rocksalt silver monochloride [Fm-3m, no. 225]
functional: r²SCAN
one-dimensional rms displacement of Ag atoms at 0 K: 0.055 angstrom
one-dimensional rms displacement of Cl atoms at 0 K: 0.068 angstrom

La2FeGaO6 [P21/c]
functional: r2SCAN+U
one-dimensional rms displacement of La atoms at 0 K: 0.034 angstrom
one-dimensional rms displacement of Fe atoms at 0 K: 0.037 angstrom
one-dimensional rms displacement of Ga atoms at 0 K: 0.035 angstrom
one-dimensional rms displacement of O atoms at 0 K: 0.057 angstrom

Sr4CoMn2O9 [P1, no. 1]
functional: r2SCAN+U
one-dimensional rms displacement of Sr atoms at 0 K: 0.039 angstrom
one-dimensional rms displacement of Co atoms at 0 K: 0.048 angstrom
one-dimensional rms displacement of Mn atoms at 0 K: 0.035 angstrom
one-dimensional rms displacement of O atoms at 0 K: 0.059 angstrom

divanadium pentoxide (V2O5) [Pnma, no. 62]
functional: r2SCAN+rVV10
one-dimensional rms displacement of V atoms at 0 K: 0.041 angstrom
one-dimensional rms displacement of O atoms at 0 K: 0.063 angstrom

dirubidium pentasulfide (Rb2S5) [P212121, no. 19]
functional: r2SCAN+rVV10
one-dimensional rms displacement of Rb atoms at 0 K: 0.056 angstrom
one-dimensional rms displacement of S atoms at 0 K: 0.066 angstrom

Cu2HgO4 [I41/a]
functional: r²SCAN
one-dimensional rms displacement of Cu atoms at 0 K: 0.037 angstrom
one-dimensional rms displacement of Hg atoms at 0 K: 0.033 angstrom
one-dimensional rms displacement of O atoms at 0 K: 0.057 angstrom

CuSb3(PO4)6 [R3, no. 146]
functional: r²SCAN
one-dimensional rms displacement of Cu atoms at 0 K: 0.037 angstrom
one-dimensional rms displacement of Sb atoms at 0 K: 0.029 angstrom
one-dimensional rms displacement of P atoms at 0 K: 0.039 angstrom
one-dimensional rms displacement of O atoms at 0 K: 0.059 angstrom

ScRu3C [Pm-3m]
functional: r²SCAN
one-dimensional rms displacement of Sc atoms at 0 K: 0.043 angstrom
one-dimensional rms displacement of Ru atoms at 0 K: 0.032 angstrom
one-dimensional rms displacement of C atoms at 0 K: 0.051 angstrom